Calculated properties

crystal; symmetry; case; theory; result; experimental value
36H-SiC; -; -; DFT-LDA; theoretical minimum direct band gap 2.899 eV; SiC (cubic, F-43m): smallest direct gap 6.0 eV (300 K)
KNaZnCdSbAs; P3m1; -; GW (G0W0@HSE06); "theoretical minimum direct band gap 0.975 eV; median energy of optical excitations 3.769 eV"; -
MgHgCdS3; P3m1; using the MgHgZnS3 cell parameters; GW (G0W0@PBE); theoretical minimum direct band gap 1.567 eV; -
Mg2Cd2ZnTe5; Imm2; -; mBJ; theoretical minimum direct band gap 2.345 eV; -